Calculated properties

β-trisilicon tetranitride (P6₃/m, hexagonal), +2.4% biaxial strain in the (0001) plane by GFN1-xTB (tight binding) → computed band gap 4.30 eV; vs measured: unstrained Si3N4 (amorphous): band gap 5.0 eV (stoichiometric)